First-principles data

According to TASK, a Ga vacancy near the interface between Al2O3 and As-terminated In0.5Ga0.5As(001) (d = 8.3 Å from interface 1 on the In0.5Ga0.5As side, upper In0.5Ga0.5As (001) face with As termination contacting Al2O3, 4×As coordination) (remark: one site in one model; shallow levels aren't counted; the defect moves or rebonds away from this site) has a charge state with minimum formation energy at the In0.5Ga0.5As VBM of 1 e and an equilibrium charge state with E_F at the conduction band edge of In0.5Ga0.5As of -3 e.